Computed values

| Formula | Symmetry | System | Theory | Remark | Result |
|---|---|---|---|---|---|
| a-SiO2 slab with 4.1 surface OH per nm² | - | reaction O-H* + HfCl4 → O-HfCl3* + HCl at a full inhibitor layer of CF3COOH (bound by CF3COOH + OH* → C2O2F3* + H2O; 3.4 per nm²), less one molecule per cell,, surface cell area 1.45 nm² | r²SCAN+rVV10 | one patch of a glass that a learned potential made; the slab has a lower form | dTS(H–Cl), reacting atoms 1.39 Å; dTS(Hf–O), reacting atoms 2.11 Å; dTS(O–H), reacting atoms 1.49 Å; dTS(Hf–Cl), reacting atoms 2.74 Å |
| the reaction Ir(CH2CHCH2)2* → Ir(CH2CHCH2)(CH2CHCH)* + H* on Ir(111) | - | - | RPBE//rev-vdW-DF2 | the barrier may be far too high, as the path may not begin at the reactant's lowest pose | Ea from the adsorbed reactant 0.66 eV |
| hydroxylated α-Al2O3(0001) (15.3 bridging OH/nm²) | - | C atom (in C2H6AlO; bonded to 2 H, C and Al) of the adsorbed product of the step O-AlEt2* + H2O → O-AlEt(OH)* + C2H6 (earlier: AlEt3 monomer binds at O-H and loses Et as C2H6), at a coverage of 0.73/nm² | r²SCAN+rVV10 | the product may have lower forms | d_C-H 1.10 Å; carbon–carbon bond length 1.54 Å; d_C-Al 1.98 Å; height above the topmost non-hydrogen atom of the adsorbate-free surface 2.7 Å |
| InGaZnO4 quenched into the amorphous state at 270 K ps⁻¹ | - | O atom (neighbours Ga at 1.79 Å (which has 3 O), Zn at 2.06 Å (4 O), In at 2.15 Å (6 O); 2.83 Å from the defect) at an O vacancy (charge +1; the missing O was bonded to 1 In, 1 Ga and 2 Zn; nearest metals Ga at 1.7 Å, In at 2.4 Å, Zn at 2.4 Å, Zn at 2.9 Å and Zn at 3.4 Å) | r2SCAN | not checked against measurements; a learned potential made the glass; the structure isn't a minimum in HSE06; this form is never the stable one in HSE06 | isotropic component of the ¹⁷O hyperfine tensor -47.0 MHz; ¹⁷O hyperfine coupling Axx (smallest-magnitude principal value) -32.0 MHz; principal ¹⁷O HFCC (middle in magnitude) -32.9 MHz; ¹⁷O hyperfine principal value (largest in magnitude) -76.1 MHz |
| clean (0001) surface of ruthenium | - | surface Ru atom (bonded to H and 9 Ru; level with the adsorbate-free surface's top heavy atom; one of 2 alike) beside reacted SiH2(NEt2)2 (split into C8H20N2Si (on Ru) and 2 × H (on Ru)), at a coverage of 0.63/nm² | RPBE ΔSCF on r²SCAN+rVV10 geometries | its lab check passed, but had no case like this; other products may be lower | ruthenium 3d5/2 electron binding energy below the Fermi level after calibration against a single experimental peak 279.63 eV; Ru 3d5/2 relative binding energy (substrate line set to zero) -0.36 eV |
| a-In–Ga–Zn–O with cation ratio In:Ga:Zn = 5:1:6 | - | O atom (bonded to 2 In and 2 Zn; 2.96 Å from the defect) at an O vacancy (charge 0; the missing O was bonded to 1 In and 3 Zn; nearest metals In at 1.5 Å, Zn at 1.8 Å, Zn at 1.9 Å, Zn at 2.6 Å and Zn at 3.0 Å) | HSE06 on r²SCAN geometries | such values missed their lab check; a learned potential made the glass | nuclear quadrupole coupling constant C_Q of ¹⁷O -3.08 MHz |
| the gas-phase reaction Ni(vtms)(CO)3 → Ni(vtms)(CO)2 + CO | - | vtms: vinyltrimethylsilane | a collision-limit estimate on PBE0-D3(BJ) | not checked against measurements | log10 of the upper limit to the high-pressure-limit rate constant (s⁻¹) at 200 °C 10.5; log10 of the upper limit to the high-pressure-limit rate constant (s⁻¹) at 300 °C 11.8; log10 of the upper limit to the high-pressure-limit rate constant (s⁻¹) at 400 °C 12.7 |
| In on Ti's site in amorphous Ti42C17N41 | - | mean over sites | r2SCAN | not checked against measurements; a learned potential made the glass; some hops end in hardly any well; sites were chosen for an easy hop of the host's atom | barrier to jump into a neighbouring Ti vacancy 0.46 eV |
| CH2CH* ⟶ CH2C* + H* at the Si-terminated (011) facet of IrSi (lattice constants b < a < c) | - | - | rev-vdW-DF2 | not checked against measurements | reaction energy for separately adsorbed reactants and products 0.42 eV |
| amorphous Si3N4 with 4.3 NH2 and 4.3 NH per nm² | - | MoCl5 adsorbed on a full inhibitor layer of 2,2,6,6-tetramethyl-3,5-heptanedione (enol) (bound by Hthd + NH2* → C11H19O2* + NH3; 1.7 per nm²), less one molecule per cell,, 1.16 nm² cell | transition-state theory on r²SCAN+rVV10 | not checked against measurements; one patch of a glass that a learned potential made; the adsorbed precursor is ionized, so this holds only at about one per cell; the reference layer relaxed to a lower form; the slab has a lower form; with estimated vibrations | Arrhenius activation energy for molecular desorption (400 °C) 1.00 eV; log10 of the pre-exponential for desorption of the adsorbed molecule without reaction, in s⁻¹, at 400 °C 16.5; log10(k_des/s⁻¹) for molecular desorption at 250 °C 6.9; log10(k_des/s⁻¹) for molecular desorption at 400 °C 9.1; log10(k_des/s⁻¹) for molecular desorption at 550 °C 10.4 |
| dissociation of adsorbed CH3NH2 to adsorbed CH3 and NH2 on Si-terminated HfSi(210) (lattice constants b < c < a) | - | - | RPBE//rev-vdW-DF2 | - | Ea from the adsorbed reactant 2.35 eV; apparent activation energy relative to the gas-phase reactant 1.44 eV |
| CaF2 | Fm-3m | vacancy of Ca next to a vacancy of F, charge -1, atom: Ca with 8 F at 2.25 to 2.42 Å, 3.8 Å from the defect | r²SCAN ΔSCF | such values missed their lab check, which had only other elements | Ca 2p binding energy shift with respect to the pristine bulk -0.72 eV; Ca 2p initial-state CLS vs. defect-free bulk -0.71 eV; ΔEB(Ca 2p) due to final-state effects (vs. the pristine host) -0.01 eV |